First-principles data

Sr2PdLiAs2 (P-6m2), -1% uniaxial strain along [010] by OFR2 -> density of states N(E) averaged over approximately E_F ± 0.2 eV 0.496 states/eV per atom
Fe2TiO4 (Fd-3m) by r2SCAN+rVV10 (remark: doubtful: it includes the strain energy of another functional's geometry) -> formation energy from the elements -2.23 eV per atom; vs experiment: formation enthalpy -1493.8 kJ/mol (ulvöspinel, 298.15 K)
CaLaZn (I4mm) by rMS-RPBEl -> formation energy from the elements -0.15 eV per atom
Co₃Pt₂Cu (C2/m), -1.5% equibiaxial strain in (001) by r²SCAN -> cell length a 8.332 Å, unit-cell parameter b 2.631 Å, unit cell dimension c 7.443 Å, density 13.94 g/cm3, mean nearest-neighbour (NN) spacing 2.500 Å, minimum first-shell coordination distance d_min of Pt 2.589 Å
Ti2BiAs (R-3m) by PET-MAD-S 1.6 (machine-learned potential) -> elastic tensor component C44 56.14 GPa, ν (Hill average) 0.287, longitudinal sound speed in the polycrystalline material 4.357 km/s, speed of sound (shear waves, polycrystal) 2.382 km/s, θ_D from the mean sound velocity 290.8 K
PdIn5 (P4/mmm), -1.5% uniaxial strain along [110] by r2SCAN+rVV10 -> V/N 24.6 Å³/atom
Hf₂Mn₆B (Fm-3m) by r²SCAN -> density of states N(E) averaged over approximately E_F ± 0.2 eV 0.564 states/eV per atom, spin polarization near the Fermi level -64.24 %, largest atomic spin magnetic moment 2.873 Bohr magnetons
C₉H₅F₃MoO₃ (P1), under 2 GPa by r2SCAN+D3(BJ) (remark: doubtful: two programs disagree under rVV10) -> change in cell volume -10.71 %
In3Al2Ga2P2As5 (Cm) by PET-OMat-S (machine-learned potential) -> V/N 25.2 Å³/atom
wurtzite BeTe by r²SCAN -> B_0 59 GPa; vs experiment: BeTe (F-43m): bulk modulus 66.8 GPa
C₆H₁₂Bi₂O₈ (P-1) by MS1 (remark: doubtful: it includes the strain energy of another functional's geometry) -> formation energy from the elements -0.51 eV per atom
PbHgTe₂ (C2/m), -0.8% equibiaxial strain in (010) by r²SCAN -> maximum distance from Te to its first-shell neighbors 3.312 Å, strain component in the direction normal to (010) 1.175 %
CaPbTeO₆ (P312) by GGA-PBEsol -> static ε_r 11.2
RuB (Immm) by PET-MAD-S 1.6 (machine-learned potential) -> V/N 10.2 Å³/atom
C18H10F3NO6S4 (P-1) by rVV10 (remark: without LO-TO splitting) -> highest phonon wavenumber at q = 0 (without LO–TO splitting) 3128 1/cm
CrRh₅ (P4/mmm), [100] axis strained uniaxially by -2.4% by r²SCAN -> V/N 13.2 Å³/atom
zinc-blende Si₀.₅Ge₀.₅, -3.6% strain along the [001] axis, no transverse cell relaxation by r²SCAN -> energy difference ΔE with respect to the unstrained lattice 13.19 meV per atom, uniaxial stress (+ tensile, − compressive) -5.578 GPa
Cu₂ZnSiSe₂Te₂ (C2) by PET-OMAD-S+D3(BJ) (machine-learned potential) -> lowest optical phonon frequency at Γ (imaginary shown as negative) 49.67 1/cm
LuGa2 (P6/mmm) by HSE -> formation energy from the elements -0.62 eV per atom
PbSn₂Se₃ (Immm) by PET-OMat-S (machine-learned potential) -> formation energy from the elements -0.48 eV per atom
Mg₃Cd₂ZnTe₆ (P-4m2), [001] axis strained uniaxially by +0.5% by HSE -> theoretical direct band gap 2.326 eV, energy difference ΔE with respect to the unstrained lattice 0.053 meV per atom, uniaxial stress (+ tensile, − compressive) 0.130 GPa
Sr₂YScAu₄Zn₄ (C2/m) by HISS -> density of states N(E) averaged over approximately E_F ± 0.4 eV 0.555 states/eV per atom
Au₅Al (P4/mmm) by r²SCAN -> density of states N(E) averaged over approximately E_F ± 0.2 eV 0.262 states/eV per atom
BiS2 (C2/m) by rev-vdW-DF2 -> average electron effective mass 0.22 m_0
LaInHgTe₃ (Cmcm) by BEEF-vdW -> directionally averaged hole effective mass (harmonic mean) 0.355 m_0
Cu₂HgGeSeTe₃ (Cm), -1.2% equibiaxial strain in (001) by HSE (remark: doubtful) -> theoretical direct band gap 0.400 eV
BaHfS₄ (C2/c) by AM05 (remark: doubtful: it includes the strain energy of another functional's geometry) -> formation energy from the elements -1.36 eV per atom
MnNi3Te2Se2 (Cmm2) by r²SCAN -> θ_D from the mean sound velocity 240.4 K
Nb₈Co₂PdSb₄ (I-42m) by GGA-PBE -> cell length a 10.56 Å, unit cell dimension c 4.945 Å
La2IrO5 (I4/m), +1.6% biaxial strain in the (100) plane by GGA-PBEsol -> density of states N(E) averaged over approximately E_F ± 0.4 eV 0.601 states/eV per atom, energy difference ΔE with respect to the unstrained lattice 5.271 meV per atom, direction-averaged in-plane stress σ_ip (positive for tension) 3.633 GPa
cubic BaPbO3 (Pm-3m) by HSE -> density of states N(E) averaged over approximately E_F ± 0.2 eV 0.084 states/eV per atom
Ba₃NiO₄ (R-3c) by PBEsol+U -> largest atomic spin magnetic moment 1.450 Bohr magnetons